First-principles data

- PtMgLa2Se5 (P21/c): r2SCAN theoretical density 6.36 g/cc, formation energy with respect to competing phases 54 meV per atom, cohesive energy of the solid 4.76 eV/atom
- InAlSnO4 (C2/m): r2SCAN theoretical density 5.48 g/cc, formation energy with respect to competing phases 60 meV per atom, cohesive energy of the solid 5.13 eV/atom
- Ru2CuOI6 (C2/m): r2SCAN+rVV10 theoretical density 5.98 g/cc, formation energy with respect to competing phases 59 meV per atom, cohesive energy of the solid 3.17 eV/atom, N(EF) 0.54 per eV per atom
- P2Te3 (P2/m), without spin polarization: r2SCAN+rVV10 theoretical density 5.27 g/cc, cohesive energy of the solid 2.84 eV/atom, N(EF) 0.266 per eV per atom
- Pd2TaGe3 (I4/mmm): r2SCAN theoretical density 10.70 g/cc, formation energy with respect to competing phases 245 meV per atom, cohesive energy of the solid 4.78 eV/atom, N(EF) 0.50 per eV per atom
- At (astatine) (Cmcm), without spin polarization: r2SCAN+rVV10 theoretical density 7.71 g/cc
- SnCdLu6O12 (R3): r2SCAN theoretical density 9.15 g/cc, formation energy with respect to competing phases 45 meV per atom, cohesive energy of the solid 6.48 eV/atom
- CuCa2LiSeS2 (R3m): r2SCAN theoretical density 3.50 g/cc, formation energy with respect to competing phases 25 meV per atom, cohesive energy of the solid 4.30 eV/atom
- CoMn (Pm-3m): r2SCAN theoretical density 8.25 g/cc, cohesive energy of the solid 4.10 eV/atom, N(EF) 0.742 per eV per atom
- CoMo2As3 (Pnma): r2SCAN+rVV10 theoretical density 8.58 g/cc, N(EF) 0.43 per eV per atom
- HfGe2N4 (C2/m): r2SCAN theoretical density 7.56 g/cc, formation energy with respect to competing phases 65 meV per atom, cohesive energy of the solid 5.42 eV/atom
- Sn2Hf (Cmcm): r2SCAN theoretical density 10.13 g/cc, cohesive energy of the solid 4.50 eV/atom, N(EF) 0.305 per eV per atom
- TiZr2N4 (Pnma), without spin polarization: r2SCAN theoretical density 6.06 g/cc, cohesive energy of the solid 6.75 eV/atom
- Cr3LaAs3 (Pnma): r2SCAN+rVV10 theoretical density 5.93 g/cc, formation energy with respect to competing phases 160 meV per atom, cohesive energy of the solid 4.12 eV/atom, N(EF) 0.50 per eV per atom
- LiPaUO6 (C2/m): r2SCAN theoretical density 8.48 g/cc, formation energy with respect to competing phases 16 meV per atom, cohesive energy of the solid 6.73 eV/atom
- Ni2NbHf (P4/nmm): r2SCAN theoretical density 10.68 g/cc, formation energy with respect to competing phases 182 meV per atom, cohesive energy of the solid 5.72 eV/atom, N(EF) 0.65 per eV per atom